Relaxed structures from a DFT study of Ni on Ga's site at the Ga core of the 30° Shockley partial in GaP (F-43m)

They can include metastable forms and reference structures, such as a clean host or a free molecule. Learned potentials proposed many of the starting structures, and made any amorphous part.

The defect in the dipole's cell (Ga287NiP288, charge -2, net moment 1 μB), relaxed in r2SCAN:
576
Lattice="20.6184 -18.908 0.9328 19.5518 18.908 -0.8187 0 0 15.4207" pbc="T T T"
P 12.013 9.046 -0.345
Ga 27.631 9.818 -0.271
P 16.533 5.895 -0.174
Ga 25.452 6.663 -0.185
P 18.74 9.033 -0.153
P 25.415 9.024 -0.194
Ga 14.258 9.826 -0.223
P 14.283 12.192 -0.199
P 21.073 2.742 -0.063
Ga 16.597 3.537 -0.112
Ga 23.294 3.526 -0.083
P 23.226 5.886 -0.137
Ga 18.766 6.673 -0.14
Ga 20.97 9.813 -0.146
P 20.97 12.174 -0.113
Ga 16.526 12.972 -0.124
Ga 23.194 12.958 -0.139
P 23.212 15.318 -0.066
Ga 14.626 0.391 0.042
Ga 21.188 0.384 0.046
P 16.586 15.332 -0.043
Ga 18.827 16.133 -0.014
P 12.471 -0.448 0.112
Ga 25.832 -2.728 0.231
Ga 12.494 -2.816 0.268
P 28.167 -6.664 0.388
Ga 10.32 -6.068 0.45
P 30.423 -3.44 0.388
Ga 30.406 -5.824 0.48
P 10.348 -3.752 0.453
P 8.072 -6.746 0.576
Ga 5.868 -2.794 0.698
Ga 32.688 -2.684 0.822
P 5.905 -0.416 0.852
Ga 3.756 0.422 0.939
P 39.623 -0.407 1.064
Ga 37.424 0.398 1.115
P 32.851 -0.338 1.213
P 4.057 2.773 1.159
Ga 6.332 3.538 1.231
P 6.384 5.904 1.323
Ga 33.081 3.589 1.41
P 30.847 2.93 1.511
P 33.187 5.941 1.468
Ga 8.638 6.665 1.497
P 9.216 -0.609 1.619
P 10.986 2.696 1.618
Ga 28.78 6.688 1.57
P 28.745 9.049 1.63
Ga 10.893 9.865 1.558
Ga 13.214 3.527 1.729
P 13.162 5.892 1.656
P 26.561 5.895 1.737
Ga 15.4 6.677 1.739
P 15.386 9.041 1.717
Ga 24.307 9.809 1.741
P 17.727 2.747 1.839
Ga 26.603 3.527 1.783
P 19.886 5.889 1.796
Ga 22.114 6.668 1.789
P 22.083 9.029 1.778
Ga 17.623 9.821 1.772
P 17.637 12.182 1.805
P 24.299 12.168 1.771
Ga 19.869 12.969 1.825
P 28.89 -0.381 1.889
Ga 24.535 0.392 1.941
P 24.39 2.747 1.859
Ga 19.951 3.529 1.853
P 19.916 15.33 1.904
Ga 22.143 16.13 1.889
P 15.669 -0.404 2.014
P 22.322 -0.404 1.978
Ga 11.314 0.367 1.966
Ga 17.872 0.39 1.982
P 18.001 -16.141 2.114
Ga 20.223 -15.344 2.088
P 20.232 -3.545 2.107
Ga 15.78 -2.764 2.125
Ga 22.456 -2.759 2.11
P 20.292 -12.982 2.163
Ga 15.844 -12.193 2.215
Ga 22.522 -12.196 2.177
P 15.862 -9.834 2.243
P 22.547 -9.833 2.203
Ga 18.08 -9.049 2.201
Ga 24.783 -9.048 2.248
P 18.065 -6.69 2.186
P 24.777 -6.686 2.221
Ga 20.287 -5.904 2.171
P 13.58 -3.573 2.208
P 26.975 -3.529 2.2
Ga 29.206 -2.692 2.24
Ga 30.926 0.699 2.21
Ga 13.614 -5.933 2.254
Ga 27.013 -5.889 2.289
Ga 9.199 -2.9 2.308
P 29.278 -9.86 2.39
Ga 11.418 -9.099 2.359
P 11.412 -6.751 2.388
P 31.531 -6.662 2.442
Ga 6.965 -5.962 2.518
P 6.978 -3.61 2.572
Ga 33.783 -5.904 2.65
P 33.834 -3.542 2.73
Ga 7.216 0.378 2.66
Ga 36.099 -2.772 2.826
P 2.714 -0.408 2.862
Ga 0.522 0.403 2.915
P 36.324 -0.414 3.025
Ga 34.129 0.371 3.11
P 7.505 2.706 3.143
P 34.218 2.759 3.294
Ga 32.085 6.712 3.415
Ga 9.788 3.449 3.477
Ga 29.891 3.687 3.511
P 9.774 5.841 3.453
P 29.848 6.016 3.537
P 12.015 9.047 3.511
Ga 12.013 6.667 3.559
Ga 14.258 9.831 3.633
Ga 27.639 9.825 3.573
P 14.357 2.743 3.698
P 27.719 2.765 3.715
Ga 16.59 3.53 3.747
P 16.531 5.892 3.682
P 23.229 5.891 3.718
Ga 18.764 6.672 3.716
Ga 25.452 6.679 3.659
P 18.743 9.034 3.701
P 25.418 9.038 3.661
Ga 20.974 9.818 3.709
P 14.278 12.199 3.658
P 20.983 12.18 3.74
Ga 16.522 12.974 3.734
Ga 23.21 12.97 3.715
Ga 27.802 0.388 3.83
P 21.067 2.744 3.796
Ga 23.282 3.53 3.776
P 16.576 15.334 3.821
P 23.257 15.333 3.782
Ga 18.816 16.132 3.846
P 18.999 -0.401 3.913
P 25.605 -0.401 3.909
Ga 14.503 0.388 3.908
Ga 21.207 0.387 3.895
P 21.329 -16.137 4.007
Ga 23.57 -15.342 4.026
Ga 19.11 -2.759 4.025
P 12.287 -0.422 3.974
Ga 16.877 -15.351 4.051
P 16.954 -12.986 4.127
P 23.639 -12.979 4.106
Ga 19.174 -12.199 4.098
P 19.195 -9.835 4.126
Ga 21.422 -9.05 4.127
P 21.409 -6.689 4.108
Ga 16.948 -5.908 4.114
Ga 23.64 -5.905 4.133
P 16.898 -3.549 4.055
P 23.587 -3.547 4.061
Ga 12.444 -2.78 4.119
Ga 25.817 -2.749 4.094
Ga 25.884 -12.202 4.174
P 25.915 -9.832 4.188
Ga 14.751 -9.055 4.181
P 14.735 -6.699 4.173
P 28.17 -6.664 4.242
P 30.439 -3.442 4.239
P 12.541 -9.849 4.267
Ga 28.159 -9.043 4.293
Ga 10.276 -5.924 4.301
Ga 30.412 -5.827 4.334
P 10.24 -3.552 4.302
P 8.068 -6.727 4.43
Ga 5.937 -2.783 4.548
P 6.149 -0.416 4.644
Ga 32.728 -2.727 4.665
Ga 3.924 0.394 4.748
Ga 31.003 0.644 4.705
P 39.577 -0.407 4.935
Ga 37.375 0.399 4.996
P 4.09 2.759 5.001
P 33.049 -0.409 5.058
Ga 6.355 3.52 5.073
P 6.396 5.894 5.165
Ga 33.177 3.607 5.259
P 33.203 5.955 5.326
Ga 8.645 6.66 5.348
P 30.979 2.883 5.414
Ga 10.893 9.864 5.413
P 10.959 2.691 5.483
P 13.156 5.884 5.515
Ga 28.758 6.735 5.488
P 28.74 9.08 5.5
Ga 13.197 3.514 5.592
Ga 26.609 3.543 5.628
P 26.555 5.906 5.588
Ga 15.396 6.673 5.594
Ga 22.113 6.669 5.644
P 15.385 9.038 5.571
P 22.082 9.029 5.634
Ga 17.624 9.819 5.626
Ga 24.305 9.81 5.599
P 24.296 12.166 5.631
P 29.067 -0.334 5.731
P 17.724 2.747 5.696
P 24.396 2.749 5.709
Ga 19.947 3.529 5.712
P 19.886 5.889 5.652
P 17.642 12.18 5.656
Ga 19.875 12.97 5.676
P 19.93 15.332 5.749
Ga 22.162 16.136 5.731
P 15.662 -0.402 5.833
P 22.3 -0.405 5.848
Ga 17.866 0.39 5.816
Ga 24.504 0.391 5.823
Ga 20.216 -15.345 5.942
Ga 11.152 0.356 5.904
P 17.988 -16.14 5.964
P 20.289 -12.982 6.018
Ga 22.521 -12.193 6.033
P 18.063 -6.685 6.046
Ga 20.285 -5.903 6.029
P 13.565 -3.561 6.043
P 20.228 -3.545 5.968
Ga 15.768 -2.761 5.969
Ga 22.451 -2.76 5.97
Ga 15.861 -12.182 6.071
P 15.866 -9.825 6.102
P 22.549 -9.829 6.057
Ga 18.084 -9.045 6.059
Ga 24.786 -9.045 6.104
P 24.785 -6.68 6.075
Ga 13.609 -5.919 6.1
Ga 27.024 -5.88 6.143
P 26.996 -3.514 6.052
Ga 29.235 -2.667 6.088
P 29.28 -9.864 6.244
Ga 11.417 -9.076 6.196
P 11.403 -6.727 6.198
P 31.53 -6.663 6.3
Ga 9.172 -2.853 6.318
Ga 6.96 -5.96 6.383
Ga 33.781 -5.905 6.516
P 6.965 -3.616 6.458
P 33.826 -3.543 6.61
Ga 36.088 -2.764 6.692
P 2.77 -0.401 6.66
Ga 0.568 0.401 6.728
Ga 7.139 0.385 6.675
P 9.217 -0.583 6.778
P 36.265 -0.402 6.919
Ga 34.052 0.422 7.033
P 7.47 2.727 7.02
P 34.236 2.785 7.171
Ga 9.762 3.447 7.339
P 9.768 5.841 7.313
Ga 32.088 6.722 7.275
Ga 29.897 3.593 7.377
P 29.871 5.952 7.389
Ga 12.008 6.666 7.415
P 12.015 9.047 7.367
Ga 27.626 9.836 7.441
P 16.532 5.896 7.538
Ga 25.447 6.672 7.525
P 25.414 9.031 7.518
Ga 14.26 9.826 7.487
P 14.286 12.192 7.512
Ga 27.884 0.426 7.626
P 14.365 2.738 7.553
P 27.71 2.777 7.56
Ga 16.588 3.535 7.603
Ga 23.292 3.529 7.634
P 23.225 5.889 7.575
Ga 18.765 6.674 7.572
P 18.742 9.034 7.558
Ga 20.972 9.817 7.566
P 20.976 12.178 7.598
Ga 16.53 12.971 7.585
Ga 23.2 12.967 7.572
P 23.232 15.327 7.644
P 25.667 -0.389 7.736
P 21.071 2.743 7.652
P 16.594 15.331 7.666
Ga 18.837 16.132 7.694
P 21.343 -16.139 7.849
P 12.404 -0.422 7.81
P 18.965 -0.399 7.774
Ga 14.573 0.382 7.761
Ga 21.18 0.385 7.76
Ga 16.901 -15.347 7.916
Ga 23.584 -15.348 7.867
P 16.879 -3.542 7.91
P 23.597 -3.541 7.913
Ga 19.095 -2.757 7.881
Ga 25.829 -2.741 7.942
P 16.96 -12.983 7.985
P 23.645 -12.984 7.953
Ga 19.181 -12.196 7.955
Ga 25.891 -12.212 8.02
P 19.201 -9.833 7.981
P 25.917 -9.839 8.041
Ga 14.744 -9.048 8.038
Ga 21.427 -9.047 7.982
P 14.72 -6.689 8.029
P 21.415 -6.686 7.962
Ga 16.936 -5.902 7.97
Ga 23.646 -5.9 7.987
Ga 12.456 -2.783 7.977
P 12.526 -9.829 8.122
Ga 28.159 -9.047 8.146
P 28.168 -6.668 8.099
P 30.426 -3.445 8.1
Ga 10.312 -6.016 8.166
Ga 30.408 -5.829 8.191
P 10.308 -3.703 8.171
P 8.072 -6.731 8.289
Ga 5.894 -2.768 8.412
Ga 32.696 -2.697 8.533
P 5.975 -0.398 8.572
Ga 3.811 0.406 8.638
P 39.642 -0.408 8.769
Ga 37.44 0.395 8.821
P 32.87 -0.355 8.925
P 4.064 2.767 8.866
Ga 6.335 3.531 8.937
P 6.386 5.901 9.031
Ga 33.167 3.598 9.134
P 33.2 5.949 9.182
Ga 8.641 6.66 9.205
P 10.973 2.689 9.334
P 30.958 2.886 9.306
Ga 28.767 6.724 9.334
P 28.744 9.072 9.346
Ga 10.893 9.864 9.269
Ga 13.197 3.521 9.44
P 13.158 5.889 9.368
P 26.563 5.901 9.445
Ga 15.396 6.676 9.45
P 15.385 9.04 9.429
Ga 26.632 3.538 9.517
P 19.885 5.887 9.508
Ga 22.113 6.667 9.504
P 22.081 9.027 9.49
Ga 17.622 9.821 9.482
Ga 24.305 9.809 9.456
P 17.638 12.183 9.515
P 24.296 12.166 9.484
Ga 19.871 12.97 9.535
P 9.147 -0.593 9.574
P 28.888 -0.385 9.602
P 17.723 2.747 9.553
P 24.415 2.749 9.564
Ga 19.95 3.528 9.569
P 19.923 15.332 9.614
Ga 22.153 16.133 9.596
P 15.641 -0.4 9.732
P 22.327 -0.401 9.687
Ga 11.238 0.35 9.706
Ga 17.851 0.389 9.697
Ga 24.543 0.391 9.657
P 18.021 -16.144 9.814
Ga 20.24 -15.347 9.791
P 20.233 -3.543 9.815
Ga 15.763 -2.758 9.838
Ga 22.457 -2.757 9.821
P 20.297 -12.984 9.871
Ga 15.86 -12.186 9.927
Ga 22.528 -12.198 9.884
P 22.55 -9.834 9.912
Ga 18.085 -9.045 9.911
P 18.066 -6.686 9.894
P 24.778 -6.688 9.93
Ga 20.288 -5.901 9.881
P 13.558 -3.554 9.916
P 26.974 -3.532 9.91
Ga 30.946 0.632 9.949
P 15.866 -9.828 9.951
Ga 24.786 -9.051 9.956
Ga 13.605 -5.913 9.968
Ga 27.014 -5.891 10
Ga 29.207 -2.7 9.952
P 29.279 -9.864 10.101
Ga 11.419 -9.074 10.08
P 11.401 -6.724 10.104
Ga 9.178 -2.851 10.071
P 31.532 -6.662 10.155
Ga 6.96 -5.96 10.235
P 6.971 -3.615 10.296
Ga 33.785 -5.907 10.362
P 33.839 -3.546 10.443
Ga 36.106 -2.777 10.535
Ga 7.239 0.376 10.48
P 2.74 -0.405 10.568
Ga 0.542 0.401 10.622
P 36.343 -0.421 10.731
Ga 34.15 0.364 10.82
P 7.482 2.722 10.871
P 34.275 2.749 11.002
Ga 32.096 6.713 11.137
Ga 9.764 3.442 11.183
P 9.771 5.837 11.168
P 12.014 9.045 11.223
Ga 29.929 3.685 11.277
P 29.861 6.012 11.26
Ga 12.008 6.664 11.269
Ga 14.256 9.83 11.344
Ga 27.641 9.818 11.302
P 14.347 2.737 11.409
P 27.749 2.768 11.437
P 16.526 5.888 11.393
P 23.235 5.888 11.428
Ga 18.761 6.67 11.427
Ga 25.459 6.674 11.385
P 18.74 9.031 11.412
P 25.419 9.033 11.372
Ga 20.971 9.816 11.421
P 14.277 12.198 11.371
Ga 16.521 12.973 11.445
Ga 23.206 12.967 11.427
P 21.084 2.745 11.504
Ga 16.582 3.526 11.459
Ga 23.306 3.528 11.492
P 20.979 12.179 11.452
P 16.576 15.333 11.533
P 23.249 15.332 11.5
P 19.003 -0.401 11.616
P 25.616 -0.397 11.623
Ga 14.478 0.382 11.642
Ga 21.212 0.388 11.604
Ga 27.816 0.39 11.555
Ga 18.815 16.132 11.554
P 21.333 -16.138 11.718
Ga 23.573 -15.344 11.731
Ga 19.11 -2.758 11.733
P 12.25 -0.419 11.734
Ga 16.917 -15.351 11.757
P 16.963 -12.985 11.838
P 23.641 -12.981 11.815
Ga 19.181 -12.197 11.807
P 19.199 -9.833 11.835
Ga 21.426 -9.048 11.835
P 21.411 -6.687 11.817
Ga 16.949 -5.907 11.823
Ga 23.643 -5.904 11.843
P 16.898 -3.549 11.759
P 23.59 -3.545 11.77
Ga 12.435 -2.774 11.844
Ga 25.821 -2.746 11.805
Ga 25.885 -12.2 11.88
P 25.915 -9.831 11.898
Ga 14.754 -9.053 11.891
P 14.736 -6.697 11.877
P 12.545 -9.849 11.974
Ga 28.16 -9.042 12.002
P 28.171 -6.662 11.953
Ga 10.271 -5.921 12.036
Ga 30.412 -5.822 12.045
P 30.438 -3.435 11.953
P 8.067 -6.734 12.146
P 10.231 -3.548 12.053
Ga 5.928 -2.791 12.262
Ga 32.73 -2.721 12.375
P 6.117 -0.421 12.409
Ga 31.026 0.677 12.433
Ga 3.903 0.398 12.488
P 39.581 -0.406 12.639
Ga 37.38 0.399 12.706
P 4.079 2.764 12.719
P 33.061 -0.405 12.767
Ga 6.34 3.539 12.783
Ga 33.188 3.592 12.939
P 6.389 5.906 12.882
P 33.207 5.943 13.039
Ga 8.641 6.665 13.057
Ga 10.892 9.867 13.123
P 10.937 2.668 13.207
P 31.013 2.899 13.167
P 13.147 5.873 13.226
P 28.748 9.051 13.217
Ga 13.187 3.5 13.302
P 26.565 5.899 13.302
Ga 15.39 6.666 13.304
Ga 28.787 6.694 13.252
P 15.381 9.032 13.281
P 22.08 9.025 13.344
Ga 17.62 9.815 13.336
Ga 24.305 9.803 13.311
P 24.291 12.16 13.342
P 17.73 2.746 13.402
P 24.427 2.751 13.425
Ga 19.954 3.528 13.417
Ga 26.661 3.536 13.392
P 19.887 5.887 13.36
Ga 22.115 6.666 13.354
P 17.637 12.177 13.368
Ga 19.87 12.967 13.387
Ga 22.146 16.134 13.442
P 15.683 -0.409 13.537
P 29.082 -0.312 13.455
Ga 17.882 0.389 13.522
Ga 24.514 0.395 13.538
P 19.919 15.329 13.462
P 22.309 -0.403 13.555
P 17.994 -16.14 13.684
Ga 20.22 -15.344 13.655
P 20.29 -12.981 13.729
Ga 22.521 -12.191 13.741
Ga 20.287 -5.903 13.738
P 13.579 -3.575 13.746
P 20.232 -3.544 13.675
Ga 15.78 -2.768 13.679
Ga 22.455 -2.758 13.679
Ga 11.171 0.351 13.724
Ga 15.858 -12.186 13.781
P 15.868 -9.829 13.809
P 22.55 -9.828 13.767
Ga 18.085 -9.046 13.768
Ga 24.787 -9.043 13.814
P 18.066 -6.687 13.753
P 24.786 -6.677 13.786
Ga 13.617 -5.934 13.811
P 26.998 -3.508 13.763
Ga 29.234 -2.647 13.799
Ga 11.42 -9.099 13.912
P 11.414 -6.753 13.907
Ga 27.025 -5.874 13.854
P 29.279 -9.861 13.955
P 31.529 -6.66 14.011
Ga 6.957 -5.977 14.094
Ga 9.163 -2.897 14.082
Ga 33.779 -5.9 14.227
P 6.951 -3.629 14.175
P 33.822 -3.538 14.322
Ga 36.084 -2.761 14.402
P 2.738 -0.402 14.383
Ga 0.543 0.404 14.445
Ga 7.07 0.401 14.421
P 36.263 -0.399 14.628
Ga 34.051 0.433 14.745
P 7.457 2.735 14.731
P 9.152 -0.602 14.768
P 34.22 2.792 14.886
Ni 29.885 3.527 15.009
P 9.763 5.846 15.024
Ga 32.034 6.672 14.982
Ga 9.755 3.459 15.053
P 29.868 5.787 15.109
Ga 12.007 6.666 15.125
Ga 27.892 0.486 15.344
P 14.372 2.739 15.26
P 27.792 2.835 15.328
P 25.679 -0.376 15.449
P 18.977 -0.402 15.479
P 21.333 -16.137 15.568
Ga 16.884 -15.348 15.632
Ga 23.573 -15.342 15.581
P 16.889 -3.551 15.619
P 23.6 -3.537 15.624
Ga 19.103 -2.76 15.59
P 16.956 -12.983 15.697
P 23.64 -12.979 15.666
Ga 19.176 -12.197 15.665
Ga 25.885 -12.204 15.735
P 19.2 -9.833 15.692
Ga 14.736 -9.069 15.746
Ga 21.426 -9.046 15.692
P 14.725 -6.707 15.737
P 21.416 -6.685 15.672
Ga 16.94 -5.912 15.68
Ga 23.647 -5.897 15.697
P 12.523 -9.866 15.83
P 25.914 -9.834 15.754
Ga 28.157 -9.043 15.856
